DFT results

Zr6InBi (No. 38) was studied in r2SCAN, where its electrons per atom (filled shells, Bi 6s) equals 1.6, its band centre from the Fermi level (filled shells, Bi 6s) equals -11.80 eV, its electrons per atom (filled shells, Bi 6p) equals 3.5 and its band centre from the Fermi level (filled shells, Bi 6p) equals -3.66 eV.